First-principles data

AuCuSn2 (space group P-3m1), (10-10) surface, 11.0 Å film by DFT-PBEsol -> average nearest-neighbour interatomic distance 2.644 Å, slab thickness d between the centres of the outermost atoms 9.390 Å, smallest interatomic separation 2.608 Å
Ta2C, (10-10) film, about 8 Å thick, with Nb for the outermost Ta by DFT-PBEsol -> average nearest-neighbour interatomic distance 2.136 Å, thickness between the outermost atoms 6.692 Å, separation between a replacement atom and the closest atom in the rest of the thin film 2.088 Å